* HfSe2Te2V in P-6m2, hexagonal: HSE06 density of states within about 0.2 eV of the Fermi level 0.285 states/eV per atom, spin polarisation near the Fermi level 37.62 %, largest spin moment on one atom 1.685 μB
* MgZn4Se5 in I-4m2: HSE06 lattice constant a 4.061 Å, lattice constant c 28.83 Å, density 4.753 g/cm³, mean distance to the nearest neighbour 2.482 Å
* AgLiCdSiS4 in I-4: r2SCAN formation energy -0.9 eV per atom
* CsS2Sc in R-3m, rhombohedral: PET-OMat-S (machine-learned potential) lowest optical phonon at the zone centre (negative if imaginary) 63.86 cm⁻¹, mean lattice thermal conductivity at 300 K 2.912 W/(m K), lattice thermal conductivity across the c axis at 300 K 3.350 W/(m K), lattice thermal conductivity along the c axis at 300 K 2.035 W/(m K), mean lattice thermal conductivity at 300 K with a single isotope of each element 2.916 W/(m K)
* Co3ScTi2 in P4/mmm, tetragonal: r2SCAN lattice constant a 2.941 Å, lattice constant c 9.445 Å, density 6.454 g/cm³, mean distance to the nearest neighbour 2.540 Å, mean distance from Sc to its 14 nearest neighbours 2.898 Å
* V3Zn4 in P6/mmm: PBEsol formation energy 0.2 eV per atom
* zinc selenide (ZnSe) in R3m, rhombohedral, +1% biaxial strain in the (0001) plane: PBEsol energy relative to the unstrained cell 1.798 meV/atom, mean in-plane stress, positive in tension 1.272 GPa
* CdLuZnZr in I4/mmm, tetragonal: r2SCAN+SOC density of states within about 0.2 eV of the Fermi level 0.850 states/eV per atom